1. hexagonal CaCuP (P6₃/mmc, no. 194), Pb dopant on a Cu site (Pb(Cu)), substitution level 1/8: DFT (LDA) (remark: doubtful: it includes the strain energy of another functional's geometry) substitutional energy 2.65 eV
2. MgCdTe2 (P-4m2), Bi substituting for Mg, 1 in 8: PET-OMat-S (machine-learned potential) substitutional energy 2.44 eV
3. In2Al4PAs5 (P3m1), Si substituting for Al (next to 2 Al, 3 As and 3 P), 1 in 12: DFT-PBEsol substitutional energy 0.93 eV
4. rhombohedral ordered Cd₀.₅Hg₀.₅S (R3m, no. 160), As dopant on a S site (As(S)) (next to 3 Cd and 1 Hg), substitution level 1/14: DFT (LDA) (remark: doubtful: it includes the strain energy of another functional's geometry) substitutional energy 2.09 eV
5. cubic ordered Hf₀.₇₅Zr₀.₂₅N (Pm-3m, no. 221), O dopant on a N site (O(N)) (next to 4 Hf and 2 Zr), substitution level 1/16: DFT-PBEsol (remark: doubtful) substitutional energy -1.11 eV
6. monoclinic Ga₂AlAs₃ (Cm, no. 8), Bi dopant on an As site (Bi(As)) (next to 1 Al and 3 Ga), -1% biaxial strain in the (001) plane, 1/15 doping: DFT-r2SCAN (remark: doubtful: it includes the strain energy of another functional's geometry) substitutional energy 1.54 eV
7. wurtzite GaN (P63mc), Al substituting for Ga, 1 in 18: DFT-PBEsol substitutional energy -1.74 eV
8. germanium-III, Sb on a lattice site (Sb(Ge)) (site 1 of 2), substitution level 1/24: DFT-PBE (remark: doubtful) substitutional energy 0.47 eV
9. trigonal ordered CdS₀.₇₅Se₀.₂₅ (P3m1, no. 156), As dopant on a S site (As(S)) (site 3 of 3), substitution level 1/12: DFT-PBEsol substitutional energy 2.20 eV
10. AlBN2 (P3m1), boron-site zinc, (0001)-oriented, in-plane biaxial strain of -1%, 1 of 9 sites doped: DFT-PBEsol substitutional energy 2.85 eV
11. hexagonal ReFeAs (P-62m, no. 189), P dopant on an As site (P(As)) (3-fold site), substitution level 1/9: DFT-PBE substitutional energy -1.56 eV
12. SnSi5C6 (P3m1), Ga substituting for Sn, 1 in 4: PBE+D3(BJ) (remark: doubtful: it includes the strain energy of another functional's geometry) substitutional energy -1.03 eV
13. trigonal ordered WS₁.₅Se₀.₅ (P3m1, no. 156), I dopant on a S site (I(S)) (site 3 of 3), substitution level 1/12: DFT-r2SCAN (remark: doubtful: it includes the strain energy of another functional's geometry) substitutional energy 2.68 eV
14. indium antimonide, Pb dopant on an In site (Pb(In)), substitution level 1/16: WC (remark: doubtful: it includes the strain energy of another functional's geometry) substitutional energy 0.92 eV
15. cubic La₃GaBr₃ (Pm-3m, no. 221), Cl dopant on a Br site (Cl(Br)), substitution level 1/12: PET-OMat-S (machine-learned potential) substitutional energy -0.51 eV
16. cubic LiCa₂Tl (Fm-3m, no. 225), Zn dopant on a Tl site (Zn(Tl)), substitution level 1/8: PET-MAD-S 1.6 (machine-learned potential) substitutional energy 0.99 eV